Computed values

orthorhombic TaNiGa (Cmcm) by rSCAN (remark: doubtful: it includes the strain energy of another functional's geometry) => formation energy -0.3 eV per atom